Computed values

With r²SCAN, we obtain for an As substitutional on Zr (As(Zr)) in monoclinic zirconium dioxide (P21/c, #14) (in its lowest form at each charge) (remark: not checked against measurements) a relaxation volume (charge state +1, electron reservoir at the VBM) of -3.7 Å³, a relaxation volume at charge +1, Fermi level at the bottom of the conduction band of -3.5 Å³, a gradient of formation energy against tensile biaxial strain, (001) plane, charge +1, p-type limit (EF at VBM) of 242 meV/% and a dE^f/dε under [100] uniaxial tension, charge state +1, EF = EV of 59 meV/%.

With GGA-PBEsol, we obtain for a W-vacancy complex (V(Nb)–W(Nb)) in niobium (Nb) (in the lowest form on its migration path) (remark: a rival form or path lies close; this method missed its lab check) a V_rel of -9.8 Å³.

Calculations on interstitial Ge (Ge(i)) in gallium nitride (GaN) (in the lowest form on its migration path) with HSE06 (remark: a rival form or path lies close; not checked against measurements) yield a relaxation volume (charge state +2, electron reservoir at the VBM) of 20.6 Å³ and a relaxation volume at charge +2, Fermi level at the bottom of the conduction band of 32.8 Å³.

Calculations on S bound to the Si vacancy in ruthenium monosilicide (RuSi) (Pm-3m, #221) (S next to 8 Ru and 5 Si) with r²SCAN (remark: rough, from a coarse k-mesh) yield a V_rel of 3.5 Å³.